Computed values

antifluorite sodium monosulfide (Fm3̄m), at 3 GPa
functional: PBEsol
calculated E_g (direct): 2.698 eV